DFT results

When tetragonal Ti4FeCo (space group #123) is calculated with DFT-r2SCAN, the reflectance trough wavelength is 430 nm and the reflectivity at the dip is 51 %.
We ran DFT-r2SCAN on orthorhombic Sr3MgPt3 (space group #63) and found that its reflectance trough wavelength is 480 nm and its reflectivity at the dip is 33 %.
We ran DFT-r2SCAN on Ca2MgScSe4 (space group P2/m) and found that its reflectance trough wavelength is 690 nm and its reflectivity at the dip is 9 %.
We ran DFT-r2SCAN on cubic Ce6Mg23Si (space group #225) and found that its reflectance trough wavelength is 580 nm and its reflectivity at the dip is 58 %.
We ran DFT-r2SCAN on tetragonal Ag2CuSb (space group #123) and found that its reflectance trough wavelength is 690 nm and its reflectivity at the dip is 48 %.
We ran DFT-r2SCAN on tetragonal Sr2ScPd3As4 (space group #115) and found that its reflectance trough wavelength is 700 nm and its reflectivity at the dip is 32 %.
When orthorhombic ScRuSn (space group #63) is calculated with DFT-r2SCAN, the reflectance trough wavelength is 390 nm and the reflectivity at the dip is 47 %.
When hexagonal Nb2Ni3Cu (space group #194) is calculated with DFT-r2SCAN, the reflectance trough wavelength is 420 nm and the reflectivity at the dip is 54 %.